DFT results

We ran r2SCAN meta-GGA on V_O with added N near the a-SiO₂/a-InGaZnO₄ interface (distance from interface 1 into the amorphous InGaZnO₄: 0.8 Å) (remark: one site in one model; shallow levels aren't counted; the passivant doesn't stay bonded at the defect; includes a wider rearrangement of the stack; its depth differs with its charge) and found that its stable defect charge at EF − EV = 0, with EV that of a-InGaZnO₄ is 4 e and its q(EF = E_CBM), a-InGaZnO₄ is -1 e.